First-principles data

rock salt Al0.75Sc0.25N with Ga on 33.3% of the cation sites, stress-free, one quasi-random Al20Ga16Sc12N48 cell / r2SCAN+rVV10 (remark: this method missed its lab check) / energy relative to the wurtzite-type (B4) structure: 314.6 meV per formula unit